DFT results

| Compound | Symmetry | Method | Result |
|---|---|---|---|
| Rb₂I₆BrCl | P1 | r2SCAN+rVV10 | mean atomic volume 41 Å^3/atom |
| magnesium tungsten oxide Mg₃WO₆ | R3 | DFT-r2SCAN | E_f -2.8 eV atom⁻¹ |
| stannite copper cadmium tin sulfide | - | DFT-r2SCAN | magnetic moment 0.0 Bohr magnetons per atom |
| GeHPO3·H2O | P1 | DFT-r2SCAN | magnetic moment 0.0 Bohr magnetons per atom |